DFT results

[r²SCAN] Cu3Ga2Zn (space group P4/mmm): ρλ along the c-axis = 12.98 10⁻¹⁶ Ω m²
[GGA-PBEsol] Mg4AuCu (space group I422): ρλ along the c-axis = 11.43 10⁻¹⁶ Ω m²
[r²SCAN] Nb2Rh3Ta (space group P4/mmm): ρλ along the c-axis = 7.072 10⁻¹⁶ Ω m²
[r²SCAN] Rh3TiZr2 (space group P4/mmm): ρλ along the c-axis = 23.15 10⁻¹⁶ Ω m²
[GGA-PBEsol] YAuNiGe2 (space group I-4m2), on the lattice of YCuNiGe2: ρλ along the c-axis = 9.086 10⁻¹⁶ Ω m²
[r²SCAN] Mo2Ru (space group P4/mmm): ρλ along the c-axis = 6.872 10⁻¹⁶ Ω m²
[r²SCAN] AgCuGa2La (space group I-4m2), with the lattice vectors of MgLaCuGa2: ρλ along the c-axis = 11.39 10⁻¹⁶ Ω m²
[r²SCAN] CHf2NNb (space group R3m): ρλ along the c-axis = 23.21 10⁻¹⁶ Ω m²
[r²SCAN] BaPdGeSi2 (space group I4mm): ρλ along the c-axis = 26.54 10⁻¹⁶ Ω m²
[GGA-PBEsol] Hf2Ir (space group I4/mcm): ρλ along the c-axis = 14.33 10⁻¹⁶ Ω m²
[r²SCAN] CuAg (space group P-3m1): ρλ along the c-axis = 8.435 10⁻¹⁶ Ω m²
[r²SCAN] KNi2Se2 (space group I4/mmm), at 8 GPa: ρλ along the c-axis = 27.18 10⁻¹⁶ Ω m²